* intermetallic ZnSnBi2 (11-20) surface in R3m, film 4.6 angstroms in thickness: DFT (PBEsol) ionization energy 4.43 eV